First-principles data

- Sn3ZnRu2Mg3 [P-62m, hexagonal]: r2SCAN meta-GGA DOS at the Fermi level 0.29 per eV per atom
- C8H6Cl2CuN2 [C2/m, monoclinic]: r2SCAN+rVV10 electron density-of-states effective mass 13 m_0, effective density of states in the conduction band at room temperature 1.1e+21 per cm³, gap to the next-higher conduction band in the same spin channel 0.00 eV, hole mass 10 m_0, valence-band density-of-states effective mass 16 m_0, 300 K effective density of valence-band states NV 1.5e+21 per cm³
- CoZnON [P4/nmm, tetragonal]: r2SCAN meta-GGA TN 376 K, T_MFA 1010 K, Curie–Weiss temperature -1430 K, total magnon bandwidth W_mag 153 meV, highest magnon speed 50 km s⁻¹
- RhMoZrHf [P4mm, tetragonal]: r2SCAN meta-GGA G-modulus 53.6 GPa, E 146 GPa, Poisson's ratio 0.36, ρ 10.9 g/cc, bulk modulus −V(∂P/∂V) 174 GPa, universal anisotropy 0.89
- Au3PtSr4 [Pmm2, orthorhombic]: r2SCAN meta-GGA plasma energy ħω_p 3.81 eV, rms electron group velocity at EF 5.83 ×10⁵ m/s, interconnect figure of merit ρλ 21.4 ×10⁻¹⁶ Ω m², ħω_p,min 2.86 eV, Drude plasma energy (maximum over directions) 4.72 eV, resistivity–mean free path product along the best axis 14.5 ×10⁻¹⁶ Ω m²
- SrCu2Al [P63/mmc]: r2SCAN meta-GGA bulk modulus B 59 GPa
- FeLa2SbO7 [Imma, orthorhombic]: r2SCAN+U electric field gradient Vzz at Fe -5.53 ×10²¹ V/m², asymmetry parameter of the electric field gradient at Fe 0.42, electric field gradient Vzz at Sb 12.5 ×10²¹ V/m², asymmetry parameter of the electric field gradient at Sb 0.25, unsigned quadrupole coupling constant (QCC) of Sb 164 MHz, position of the highest-frequency peak in the antimony NQR spectrum 48.6 MHz
- Ir5VNb4 [P4/mmm, tetragonal]: r2SCAN meta-GGA Nb 4d partial density of states at the Fermi level per eV per Nb atom 0.90, V 3d partial density of states at the Fermi level per eV per V atom 0.86, Ir 5d partial density of states at the Fermi level per eV per Ir atom 0.37